HSE06 on r2SCAN geometries run on InGaZnO₄ (amorphous), O atom (bonded to 1 In and 2 Ga; 2.91 Å from the defect) at an O vacancy holding two H (charge 0; as one H on metal and a hydroxyl; the missing O was bonded to 3 In; nearest metals In at 2.0 Å, In at 2.1 Å, In at 2.3 Å, Zn at 3.0 Å and Zn at 3.2 Å) (remark: such values missed their lab check; a learned potential made the glass; it may ionize in a larger cell; includes a lasting rearrangement of the glass) finished: nuclear quadrupole coupling constant C_Q of ¹⁷O = 5.97 MHz